Simulation summary

[PBE+D3(BJ)] GeSSe (space group Pc) (remark: doubtful: it includes the strain energy of another functional's geometry): ΔE relative to the I212121 configuration = 2.919 meV per atom
[r2SCAN] Sc2ZrN2S2 (space group P-6m2): hole conductivity effective mass (directional harmonic mean) = 0.283 m_e
[HSE06@PBE] Pb₃GeSe₄, freestanding sheet: calculated direct gap Eg,dir = 1.474 eV
[PBE] TiTaGeSi₃ (space group C2), -1.2% biaxial strain in the (100) plane: a-axis lattice constant = 4.873 Å, lattice parameter b = 8.331 Å, c = 4.914 Å, mass density = 7.313 g cm⁻³, mean nearest-neighbour (NN) spacing = 2.554 Å, smallest first-neighbour distance of silicon = 2.521 Å
[optB88-vdW+U] EuSi3 (space group P4/mmm): density of states N(E) averaged over approximately EF ± 0.4 eV = 0.378 states/eV per atom, maximum atom-resolved spin moment = 6.596 Bohr magnetons
[PBE] YLuO₃ (space group P3m1), +3% biaxial strain in the (0001) plane, other dimensions held: hole conductivity effective mass (directional harmonic mean) = 0.907 m_e, strain energy = 26.21 meV per atom, mean biaxial stress (tension positive) = 9.997 GPa
[PBEsol] PbGeZrTiO₆ (space group Pmm2), on the lattice of SnPbZrTiO6 (remark: doubtful): CBM effective mass = 0.43 m_e
[AM05] BN (space group Fmm2), at 3 GPa: calculated band gap Eg = 2.99 eV; vs lab value: BN (hexagonal, P63/mmc) at ambient pressure: band gap = 5.9 eV (direct)
[r2SCAN+SOC] Hg₅Sn (space group R32), +3% uniaxial strain along [0001]: density of states N(E) averaged over approximately EF ± 0.2 eV = 0.343 states/eV per atom
[GFN1-xTB (tight binding)] zinc-blende GaAs (space group F-43m), +3% shear strain between [110] and [001]: lowest Γ-point phonon frequency excluding acoustic modes (imaginary reported as negative) = 206.6 cm⁻¹
[MACE-MPA-0 (machine-learned potential)] Ir₂Co₅Ni (space group C2/m), -0.8% uniaxial strain along [100]: strain energy = 0.847 meV per atom, stress along the uniaxial loading direction (positive for tension) = -2.808 GPa
[PW91] NaLiC2 (space group Imm2), +3% biaxial strain in the (010) plane (remark: doubtful): hole conductivity effective mass (directional harmonic mean) = 2.086 m_e
[PBEsol] CoGe (space group Pm3̄m): total magnetic moment per atom = 0.35 μB/atom
[PBE] Fe₃Sb (space group Pm3̄m) (remark: without LO-TO splitting): ω_max(Γ) = 241 cm⁻¹
[PBEsol] Co3Pt2Cu3 (space group P-4m2), +0.75% uniaxial strain along [001]: calculated band gap Eg = 0.00 eV
[EAM (force field)] Au3Al (space group Pm-3m): polycrystalline longitudinal sound velocity = 3.356 km s⁻¹, polycrystalline transverse sound velocity = 1.316 km s⁻¹, Debye temperature from elastic constants = 172.9 K
[PET-OMAD-S (machine-learned potential)] Pb₆Cd₂S₃Se₅ (space group Pm) (remark: without LO-TO splitting): ω_max(Γ) = 200 cm⁻¹
[PBEsol] LiMnAsO₄ (space group I4̄) (remark: doubtful: it includes the strain energy of another functional's geometry): formation energy from the elements = -1.49 eV per atom
[r2SCAN] Sr₂BiTaO₆ (space group Pmm2), at 2 GPa (remark: doubtful): hole conductivity effective mass (directional harmonic mean) = 1.128 m_e
[MACE-MPA-0+D3(BJ) (machine-learned potential)] Sb₂SSeTe (space group R3m): lowest Γ-point phonon frequency excluding acoustic modes (imaginary reported as negative) = 58.35 cm⁻¹
[PBE+U] Li4Cr3AlO8 (space group C2): formation energy from the elements = -2.57 eV per atom
[r2SCAN+rVV10] CuIn₂SnO₆ (space group P6̄m2), at 20 GPa (remark: doubtful: the average over energy may be far from the value at the Fermi level itself, and can even change the other way): density of states N(E) averaged over approximately EF ± 0.2 eV = 0.123 states/eV per atom, spin polarization ratio near the Fermi energy = -27.16 %
[LDA] Cu3AsSe4 (space group I-42m), at 3 GPa: density of states N(E) averaged over approximately EF ± 0.2 eV = 0.270 states/eV per atom
[PBEsol] RhCoAs (space group Pnma), +3.6% uniaxial strain along [010] (remark: doubtful: it includes the strain energy of another functional's geometry): strain energy = 14.97 meV per atom
[r2SCAN] YScAlN₃ (space group Imm2), +3.6% uniaxial strain along [001], other dimensions held: mean nearest-neighbour (NN) spacing = 2.183 Å, smallest first-neighbour distance of yttrium = 2.332 Å, distance from yttrium to the furthest atom in its first coordination sphere = 2.439 Å
[PBE] MoW (space group P4/mmm) (remark: without LO-TO splitting): ω_max(Γ) = 252 cm⁻¹
[PBE0@PBE] ilmenite-type MgSnO₃ (space group R3̄): calculated band gap Eg = 5.32 eV; vs lab value: MgSnO3 (phase not stated): optical gap = 3.38 eV (film, direct allowed, spray-deposited from 1:1 Mg:Sn solution, annealed at 500 C, Tauc plot)
[PBEsol] Ba3TiO5 (space group I4/mcm): formation energy from the elements = -2.94 eV per atom
[PBE+D3(BJ)] B₂NP (space group P6̄m2): formation energy from the elements = 0.16 eV per atom
[PBE0@PBE] HfZrO4 (space group P-4m2), +1.5% biaxial strain in the (001) plane: calculated direct gap Eg,dir = 6.816 eV
[PBE] CdNi₃O₄ (space group Pm3̄m), +1% uniaxial strain along [111] (remark: doubtful): spin polarization ratio near the Fermi energy = -60.52 %, maximum atom-resolved spin moment = 1.662 Bohr magnetons
[PBE] Mg₁₇La₂ (space group P6₃/mmc), -1% biaxial strain in the (11-20) plane: a-axis lattice constant = 10.29 Å, c = 10.05 Å, mass density = 2.470 g cm⁻³, mean nearest-neighbour (NN) spacing = 3.031 Å, smallest first-neighbour distance of lanthanum = 3.517 Å, distance from lanthanum to the furthest atom in its first coordination sphere = 4.000 Å; vs lab value: unstrained Mg17La2 (hexagonal, P63/mmc): a = 10.36, c = 10.24 Å